Simulation summary

LDA gives ZnCu3MnHf (space group No. 160) (remark: not the ground state; doubtful: it includes the strain energy of another functional's geometry) an energy relative to the composition-weighted average of HfCu4Zn and HfMn4Zn in their F-43m forms of 197.3 meV per atom.
PBEsol+SOC predicts that ZnCu2Mn2Hf (space group No. 44) (remark: doubtful: it includes the strain energy of another functional's geometry) has an energy relative to the composition-weighted average of HfCu4Zn and HfMn4Zn in their F-43m forms of 127.5 meV per atom.